Computed values

## TaN(001)/a-HfO2/TaN(001) stack with 4.8 extra O atoms per nm², Ta atom (bonded to 1 H at 1.75 Å and 5 N at 2.13 to 2.34 Å; bonded to the added H; 4.5 Å into the electrode from the electrode's other outer plane) at interstitial H (3.2 Å into the electrode from the electrode's outer plane) in a stack
LAK ΔSCF on r2SCAN geometries results
remark: atoms' shifts narrowly missed their lab check; one small model of the interface; the stack has a lower, rebuilt form
ΔBE (Ta 4f, same atom, with defect minus without): -0.23 eV

## 2H-WSe2 (P63/mmc), N on Se's site next to Ta on W's site, 2H polytype, at the measured lattice, charge 0, atom: Ta with 1 N at 2.02 Å and 5 Se at 2.58 to 2.62 Å, part of the defect
PBEsol ΔSCF on r2SCAN geometries results
remark: such values missed their lab check, which had only other elements; the frozen core may make Ta's shifts 10 to 20% too large
Ta 4f core-level shift with respect to Ta_W in the -1 charge state: 0.47 eV